PBEsol gives the neutral Al self-interstitial (Al_i) in BaAgAlH6 in F-43m (36-atom cell) (remark: doubtful: a label or description may not fit the structure that was computed) a maximum atomic displacement in the host lattice of 2.988 Å.
HSE06 predicts that the (0 0 1) facet of magnesium metavanadate (MgV2O6) in C2/c (8.1 Å film) has an E_surf of 0.77 J m-2.
r2SCAN gives a neutral Cu vacancy defect (v_Cu) (7-fold site) in AgCu8Se6 in R-3 (30-atom cell) a density of states within about 0.4 eV of the Fermi energy of 0.600 states/eV per atom.
PBEsol predicts that LaSc2Ni (1 1 0) in P4/mmm (9.2 Å film) has a density of states within about 0.2 eV of the Fermi energy of 1.137 states/eV per atom.